r2SCAN ΔSCF on r2SCAN+rVV10 geometries run on Mo(110), with half a layer of O in threefold hollows (2×1), surface Mo atom (bonded to 2 O and 10 Mo, and to N of the adsorbate; 1.0 Å below the adsorbate-free surface's top heavy atom) beside the adsorbed product of the step SiMe3(NMe2) → SiMe3* + NMe2*, coverage 0.89 per nm² (remark: its lab check passed, but had no case like this; the product may have lower forms) finished: molybdenum 3d5/2 electron binding energy below the Fermi level after calibration against a single experimental peak = 228.30 eV, ΔE_B(Mo 3d5/2) relative to the substrate line = 0.41 eV, initial-state term of ΔE_B(Mo 3d5/2) relative to the substrate line = 0.48 eV, Mo 3d5/2 final-state shift vs. the substrate line = -0.07 eV